ordered ZrPtSTe$_{1.5}$Se$_{1.5}$ (space group Cm)
functional: MS-PBEl
remark: doubtful: it includes the strain energy of another functional's geometry
alloy formation enthalpy from the Pm parent compounds ZrPtSSe$_3$ and ZrPtSTe$_3$: 25.77 meV atom⁻¹